Computed values

Calculations on thermal atomic layer deposition of Ni2Al3 from sequential pulses of Ni(CO)4, Al(N(CH3)2)3 and H2 on the Al-terminated Ni2Al3(10-11) surface (doses: 10 Pa for 2 s then 100 Pa for 10 s then 100 Pa for 10 s, with 5 s purges) with a mean-field microkinetic model on r2SCAN+rVV10//rev-vdW-DF2 (worse than guessing on published processes) (remark: this model missed its lab check; growth from the precursor alone may be false; the model has no sink for the precursor's carbon, so any that stays limits growth; unlimited, CVD-like growth from an endless supply of gas, off the film's composition, with solid C favoured; the precursor alone deposits more if its residues can form a compound) yield a net number of Al atoms deposited per unit area per cycle at 400 °C of 18 atoms/nm² and a net number of Ni atoms deposited per unit area per cycle at 400 °C of 180 atoms/nm².
With a mean-field microkinetic model on optB88-vdW//rev-vdW-DF2 (worse than guessing on published processes), we obtain for thermal ALD of ZrAl3 on Al-terminated D023-ZrAl3(110) from Zr(N(CH3)2)4, then Al(C2H5)3 (doses: 10 Pa for 2 s then 100 Pa for 10 s, with 5 s purges) (remark: this model missed its lab check; growth from the precursor alone may be false; the model has no sink for the precursor's carbon, so any that stays limits growth; saturation is unsure, as dense layers rebuild the surface; unlimited, CVD-like growth from an endless supply of gas, with solid ZrC favoured; the amount may depend on the film's assumed reach; the co-reactant alone keeps depositing its own metal; the precursor alone deposits more if its residues can form a compound) a net number of Al atoms deposited per unit area per cycle at 400 °C of 980 atoms/nm² and a net number of Zr atoms deposited per unit area per cycle at 400 °C of 310 atoms/nm².